C (Fd-3m, cubic), In substitutional, net spin 1 μB at charge 0 and 0 μB at charge -1
functional: HSE
remark: such values missed their lab check
free-to-bound emission linewidth at 0 K (electron capture in charge state 0): 0.29 eV
full width at half maximum of the emission band at 0 K for hole capture at charge -1: 0.27 eV

Mn at the coincidence interface of Mo(110) with two sheets of graphene, one solute atom per 1.12 nm², matched at 16:22 surface cells, rotated by 6.2°, graphene strained by -0.1% and -2.6%
functional: RPBE+D4
remark: the same calculation in r2SCAN missed its lab check; an idealized interface, with no sites tried inside the graphene; its dispersion energy is unsure; its electronic state is unsure
Rice-Wang change in work of separation per solute atom, solute on the Mo fracture surface (negative if embrittling): -0.14 eV

the product complex of the gas-phase ligand exchange MoO(CH3)3Cl + Al(CH3)3 → MoO(CH3)4 + Al(CH3)2Cl, singlet
functional: ωB97X-D3(BJ) (ωB97X-V for some structures)
molar entropy at 298 K and 1 bar referenced to the isolated reactants: -189.4 J/(mol K)

orthorhombic ZrPbO3, interstitial Ru atom
functional: HSE
remark: a lower state may be missing; less sure for a partly filled d or f shell; the host's gap is unsure; this method missed its lab check
E(3+/4+) - E_VBM: 1.21 eV
E_CBM - E(3+/4+): 2.71 eV
E(2+/3+) - E_VBM: 1.52 eV
E_CBM - E(2+/3+): 2.41 eV
E(1+/2+) - E_VBM: 2.09 eV
E_CBM - E(1+/2+): 1.84 eV

pristine W(110), C atom (bonded to O and Co, and to 3 W of the surface; one of 2 alike) of intact adsorbed CoCp(CO)2, coverage 0.88 per nm²
functional: PBEsol ΔSCF on r2SCAN+rVV10 geometries
remark: not checked against measurements; at best metastable, as a reacted form is lower
vacuum-referenced C 1s binding-energy shift ΔEb (adsorbate-free work function φ added) from C attached to O and Co in gaseous (η⁵-C₅H₅)Co(CO)₂: -3.08 eV

In2O3 in the amorphous phase, O atom (bonded to 3 In at 2.04 to 2.13 Å), defect-free, quenched sample 7
functional: HSE06 on r2SCAN geometries
remark: such values missed their lab check; a learned potential made the glass
¹⁷O C_Q: 5.36 MHz

volume diffusion of Zr in BCC Mo
functional: GGA-PBEsol
remark: the same calculation in r2SCAN missed its lab check
activation enthalpy of diffusion, including any defect formation enthalpy: 4.17 eV

tetragonal rutile SnO2, Pt substitutional on Sn, charge +1, spin 1/2, about D2h symmetry, nucleus: Sn with 6 O at 2.06 to 2.07 Å, 5.87 Å from the atom with the most spin, mean of 4 alike
functional: DD-PBE0 on HSE06 geometries
remark: the isotropic part lacks core polarization
isotropic ¹¹⁹Sn hyperfine coupling constant A_iso: 2.31 MHz
anisotropic ¹¹⁹Sn hyperfine coupling constant b (A∥ = a + 2b): -0.06 MHz

wurtzite ZnO (P63mc), Re on Zn's site, charge +3, spin 1, about C3v symmetry, nucleus: O with 1 Re at 2.00 Å and 3 Zn at 2.09 Å, 2.0 Å from the atom with the most spin
functional: r2SCAN on HSE06 geometries
remark: in a test radical the isotropic part was over 25% off the all-electron value
¹⁷O isotropic hyperfine coupling constant: -10.1 MHz
¹⁷O dipolar hyperfine coupling T (A∥ = a_iso + 2T): 4.86 MHz

TaC (Fm-3m, cubic), freestanding [110]-oriented nanowire, 0.42 nm in diameter,, 4 atoms per repeat, as Ta2C2
functional: r²SCAN
broken-bond fraction of the ideal bulk-truncated structure (bulk bonds ≤ 2.68 Å): 50 %
fraction of undercoordinated atoms in the ideal bulk-cut structure: 100 %

Ge(110) terminated with one H per outermost Ge atom, etch step F(g) → F (on the site's own Ge), with the surface's Ge-Ge parted (the first reaction of F• near the Ge-Ge chain bond of (*Ge)(*GeH)GeF2; once the site has reacted with 1 HF), 1.36 nm² cell
functional: r2SCAN+rVV10
remark: this method missed its lab check on barriers; another bond may react more easily; no saddle was found; semilocal DFT tends to lower or remove radicals' barriers
activation energy from the initial state: 0.00 eV

nitrided SiO2 on the polar faces of 4H-SiC, Si atom (bonded to 3 O at 1.61 to 1.63 Å and 1 Si at 2.46 Å; 1.5 Å from the defect's centre; 3.6 Å into the amorphous SiO2 from the interface at the C face (000-1) of 4H-SiC) at an O vacancy (charge 0; 2.3 Å into the amorphous SiO2 from the interface at the C face (000-1) of 4H-SiC) in a stack
functional: r2SCAN ΔSCF on HSE06 geometries
remark: atoms' shifts narrowly missed their lab check; one small model of the interface; the frozen core made Si's shifts 12% too large in test molecules
Si 2p binding energy shift with respect to the same atom without the defect: -0.91 eV

first transition state in the aqueous oxidation of the Ge-Si bond of Ge(OH)3-SiH3 (a cluster model of SiGe) by H2O2 with HF, 3 further explicit waters, etchant at 1 mol/L, its parts already together, multistep oxidation; at this point: Si-F forms and 2 H transfers
functional: ωB97M-V/SMD//B3LYP-D4
Ge–Si(leaving group) Wiberg bond index: 0.91
IAO atomic charge at the Ge centre: 1.31 e
IAO atomic charge on the departing Si atom: 0.49 e

gas-phase ion-pair formation e⁻ + Co(CO)(NO)(py) → Co(NO)(py)⁻ (rearranged) + CO⁺ + e⁻, py: pyridine
functional: ωB97M-V//ωB97X-D3(BJ)
remark: not checked against measurements; spin-contaminated
thermodynamic threshold energy at 0 K: 14.67 eV

tetragonal TiBaO3, Fe substitutional on Ti
functional: DD-RSH-CAM
remark: the perfect host is probably unstable at 0 K; a charge may not be stable; this method missed its lab check on levels
free-to-bound emission linewidth at 300 K (electron capture in charge state 0): 0.66 eV

chlorine-terminated Si(110) surface, neutral N atom on Si's site, 1.25 nm² cell
functional: HSE06-D3(BJ)//r2SCAN+rVV10
remark: r2SCAN+rVV10 missed its lab check; includes a rearrangement of the surface; includes the strain of a crowded layer; its electronic state is in doubt; other bonds change too; the dopant has lost some of that site's bonds
ΔE_seg from layer 6 to the surface layer, negative when the atom prefers the surface layer: -0.92 eV

slab model of the orthorhombic Pca21 Hf0.5Zr0.5O2 (101) surface (free-standing, 8 cation layers), polar axis c, Hf and Zr in alternate planes, with 1 HCl taken up on each face per 37 Å² cell
functional: r2SCAN+rVV10
remark: not checked against measurements; it may have no barrier to the lower form; sensitive to the arrangement of H; only metastable; the k-mesh can miss a band edge
IP of the P+ surface: 6.37 eV
ionisation potential at the negatively polarised face: 8.30 eV
EA (positive polar face): 3.13 eV
electron affinity of the negative polar surface: 5.07 eV
calculated band gap Eg (counting any surface states): 3.24 eV

thermal ALD of CuAl2 on Al-terminated θ-CuAl2(001) from Cu(hfac)2, then Al(CH3)2Cl, then H2, doses: 10 Pa for 2 s then 100 Pa for 10 s then 100 Pa for 10 s, with 5 s purges, hfac: hexafluoroacetylacetonate
functional: a mean-field microkinetic model on r2SCAN+rVV10//rev-vdW-DF2 (worse than guessing on published processes)
remark: this model missed its lab check; the precursor already loosens a ligand as it lands; the model has no sink for the precursor's carbon, so any that stays limits growth; saturation is unsure, as dense layers rebuild the surface; the cycles deposit an excess of the co-reactant's metal, with solid C favoured; the co-reactant alone keeps depositing its own metal; the cycles swing, perhaps falsely, and their mean is taken
net growth per cycle of copper at a deposition temperature of 300 °C: 0.081 atoms/nm²

a-Ga-Zn-O (cation ratio Ga:Zn = 1:1), H atom (neighbours Ga at 1.55 Å (which has 4 O), Zn at 2.11 Å (4 O); nearest O at 2.28 and 2.48 Å) at interstitial H (charge -1; as H on metal; nearest metals Ga at 1.5 Å, Zn at 2.1 Å, Ga at 2.7 Å, Zn at 2.9 Å and Ga at 3.1 Å)
functional: r²SCAN
remark: such values missed their lab check, which had only other elements; a learned potential made the glass; usually not the lowest form at this charge; includes a lasting rearrangement of the glass
C_Q(²H): 0.087 MHz
EFG asymmetry parameter η: 0.05

bare ZnS(110) of the F4̄3m zinc-blende polymorph, etch step *ZnCl + HCl(g) → *ZnCl-Cl + H (on 1 S) (HCl splitting its H-Cl bond; once the site has reacted with 1 HCl), 1.22 nm² cell
functional: RPBE//r2SCAN+rVV10
remark: not checked against measurements
adsorption energy of the unreacted molecule (negative = exothermic): -0.15 eV
reaction energy from the separated reactants to the product: 0.27 eV

single adsorbed niobium atom on the uncovered (100) facet of c-TaN in its distorted geometry, unreacted with the surface
functional: r2SCAN+rVV10
remark: this method missed its lab check; rests on an intact structure that is metastable against reacting with the surface; the slab's magnetism may be an artefact; a soft, vacancy-free slab, unlike the real crystal
energy gain on adsorption of an isolated atom, E(slab) + E(free atom) − E(adatom/slab): 4.11 eV

surface-hydroxylated (0001) α-Al2O3 (areal density of bridging OH = 15.3 nm⁻²), C atom (in a molecule with no bond to the surface; bonded to 3 H and Si; one of 3 alike) of intact adsorbed trimethyl(pyrrolidino)silane, coverage 0.73 per nm²
functional: PBEsol ΔSCF on r2SCAN+rVV10 geometries
remark: not checked against measurements
core-level C 1s binding-energy shift (relative to C bonded to 3 H and Si in gaseous SiMe3(NC4H8)): -0.83 eV

CuInP2S6-type monolayer of AgLaP2Se6, in a form with no polar shift, on its own relaxed lattice
functional: GGA-PBEsol
remark: not checked against measurements
total-energy difference E_tot − E_tot(polar): 205.86 meV per 10-atom cell

4H-SiC, defect pair of a C vacancy and a Ge substitutional on Si, on the hexagonal site of Si and the quasi-cubic site of C, net spin 0 μB at charge +2 and 1 μB at charge +1
functional: r²SCAN
remark: such energies were too low in their lab check
vertical photoluminescence energy for electron capture at charge +2: 0.93 eV
vertical defect-to-conduction-band transition energy, initial charge +1: 1.97 eV
vertical optical emission energy, defect to valence band, charge +1 before capture: 0.64 eV
vertical valence-band-to-defect transition energy, initial charge +2: 1.68 eV